Calculated properties

| Formula | Space group | System | Theory | Remark | Result |
|---|---|---|---|---|---|
| NiSi2 | Fm-3m | vacancy-mediated migration of Ir, at a Ni lattice site with a paired Ni vacancy, rich limits bounded by the pure elements or by spontaneously forming vacancies, no competing compounds included | PBEsol on r2SCAN geometries | the same calculation in r2SCAN missed its lab check; an upper bound; diffusion in real samples may be far faster | Q with thermal equilibrium vacancies (Ni-rich limit) 6.75 eV; Q with thermal equilibrium vacancies (Si-rich limit) 5.39 eV |
| Ta2C | P-3m1 | vacancy-mediated migration of Ca, at a Ta lattice site with a paired Ta vacancy, rich limits bounded by the pure elements or by spontaneously forming vacancies, no competing compounds included | RPBE on r2SCAN geometries | the same calculation in r2SCAN missed its lab check; diffusion in real samples may be far faster | Q with thermal equilibrium vacancies (Ta-rich limit) 7.91 eV; Q with thermal equilibrium vacancies (C-rich limit) 6.92 eV |
| VN | P-6m2 | vacancy-mediated migration of Ca, at a V lattice site with a paired V vacancy, rich limits bounded by the pure elements or by spontaneously forming vacancies, no competing compounds included | optB86b-vdW on r2SCAN geometries | the same calculation in r2SCAN missed its lab check; a structure wasn't relaxed in its final electronic state; diffusion in real samples may be far faster | Q with thermal equilibrium vacancies (V-rich limit) 6.46 eV; Q with thermal equilibrium vacancies (N-rich limit) 3.73 eV |
| ScAl | Pm-3m | vacancy-mediated migration of Au, at an Al lattice site with a paired Al vacancy, rich limits bounded by the pure elements or by spontaneously forming vacancies, no competing compounds included | RPBE on r2SCAN geometries | the same calculation in r2SCAN missed its lab check; the whole cell distorts, so it may depend on the cell's size; an upper bound; diffusion in real samples may be far faster | Q with thermal equilibrium vacancies (Sc-rich limit) 2.65 eV; Q with thermal equilibrium vacancies (Al-rich limit) 3.51 eV |